Task: estimate the HSE06 result for GaOF in Pmmn.
Answer: calculated min. direct gap 5.08 eV